First-principles data

r2SCAN+rVV10 with HSE06 band edges gives an aluminum-for-tin substitution (Al_Sn) in monoclinic Li2SnSe3 (Cc) a zero phonon line (electron capture at charge 0) of 1.39 eV, a relaxation energy (electron capture at charge 0) of 0.47 eV, a mean phonon energy (electron capture at charge 0) of 37 meV, a lower bound on the Huang Rhys factor (electron capture at charge 0) of 12.8, a classical barrier to nonradiative capture (electron capture at charge 0) of 0.45 eV and an emission peak if radiative (electron capture at charge 0) of 0.92 eV.

r²SCAN predicts that the (100) facet of monoclinic YSc2 (C2/m) (Y termination above Sc) has a tensile surface stress averaged over directions of 1.2 N/m.